Computed values

RPBE//rev-vdW-DF2 run on CH2CN adsorbed on Al/Co-terminated CoAl(110) precovered with 14.3 Al per nm², 0.91 nm² cell (remark: the same calculation in rev-vdW-DF2 missed its lab check on clean surfaces) finished: ΔEf (vs. CH₄(g), NH₃(g), H₂(g)) = 2.67 eV, ΔE_ads relative to the clean surface (positive = weaker adsorption) = -0.72 eV
HSE06 hybrid DFT run on near-interface oxygen vacancy in a-HfO₂/a-Al₂O₃, 3.0 Å into the amorphous Al2O3 from interface 1, at a site bonded to 3 Al, Fermi level at the VBM of amorphous HfO2, against O2 molecules (remark: one site in one model; not converged with the cell's size; not checked against measurements) finished: E_f (q = +1) = 2.37 eV
RPBE//rev-vdW-DF2 run on NH₂NH adsorbed on the Rh(111) surface precovered with 9.9 × 10^14 CO/cm², 1.01 nm² cell (remark: the same calculation in rev-vdW-DF2 missed its lab check on clean surfaces) finished: ΔE_form (ref. NH₃(g) and H₂(g)) = 2.02 eV, ΔE_ads relative to the clean surface (positive = weaker adsorption) = 0.51 eV
rev-vdW-DF2 run on CH₂CHCHCH adsorbed on the Hf/N-terminated HfN(100) surface (remark: this method missed its lab check) finished: ΔE_form (ref. CH₄(g) and H₂(g)) = 3.60 eV
HISS run on interstitial H in the HfO₂/Ge(001) interface region, 0.2 Å into the amorphous HfO2 from interface 1, the upper (001) face of Ge against HfO2, bonded to 1 O at charge +1, bonded to 1 O at charge -1, Fermi level at the VBM of Ge, against H2 molecules (remark: one site in one model; includes a wider rearrangement of the stack; the H stays a proton, with its electrons on the stack's own atoms; not checked against measurements) finished: E_f (q = 0) = -0.23 eV, E_f (q = -1) = 0.38 eV
HSE06 hybrid DFT run on As vacancy in the interface region of Al₂O₃ on As-terminated GaAs(001), 9.4 Å into the GaAs from interface 1, the upper As-terminated (001) face of GaAs against Al2O3, at a site bonded to 4 Ga, Fermi level at the VBM of GaAs, against grey As (remark: one site in one model; the defect moves or rebonds away from this site; not converged with the cell's size; not checked against measurements) finished: E_f (q = -2) = 5.56 eV, E_f (q = -3) = 6.25 eV
RPBE//rev-vdW-DF2 run on CH₃C(CH₂)NCCH₃ on Al/Cu-terminated θ-CuAl₂(101) (remark: the same calculation in rev-vdW-DF2 missed its lab check) finished: ΔEf (vs. CH₄(g), NH₃(g), H₂(g)) = 6.79 eV
RPBE//rev-vdW-DF2 run on atomic H adsorbed on Si-terminated NiSi2(111) precovered with 5.2 CH2CHCH2 per nm², 1.15 nm² cell (remark: the same calculation in rev-vdW-DF2 missed its lab check on clean surfaces; the surface itself rearranges; the layer has a lower arrangement that the search missed; the search may have missed a lower arrangement of the layer) finished: energy of formation from H₂(g) = -0.51 eV, ΔE_ads relative to the clean surface (positive = weaker adsorption) = -0.29 eV
rev-vdW-DF2 run on Sc(N(CH3)2)2 adsorbed on Sc/Si-terminated ScSi(010) (axes c < a < b) (remark: this method missed its lab check) finished: formation energy relative to Sc(s), CH₄(g), NH₃(g) and H₂(g) = 1.01 eV
rev-vdW-DF2 run on NH₂NH adsorbed on Ru(0001) precovered with 2.9 tmm per nm², 1.02 nm² cell, tmm: trimethylenemethane (remark: this method missed its lab check on clean surfaces) finished: ΔE_form (ref. NH₃(g) and H₂(g)) = 1.04 eV, ΔE_ads relative to the clean surface (positive = weaker adsorption) = 1.00 eV
optB88-vdW//rev-vdW-DF2 run on CH₂CH₂OH* on Mo(110) at an EtCp precoverage of 2.3 nm⁻², 1.75 nm² cell (remark: the same calculation in rev-vdW-DF2 missed its lab check on clean surfaces) finished: ΔEf (vs. CH₄(g), H₂O(g), H₂(g)) = 1.73 eV
r2SCAN+rVV10//rev-vdW-DF2 run on SiH2I adsorbed on Ni/Si-terminated NiSi(111) precovered with 5.2 I per nm², 1.16 nm² cell (remark: the same calculation in rev-vdW-DF2 missed its lab check on clean surfaces; an adsorbed state may be short-lived) finished: ΔEf (vs. SiH₄(g), HI(g), H₂(g)) = -0.89 eV, ΔE_ads relative to the clean surface (positive = weaker adsorption) = 1.07 eV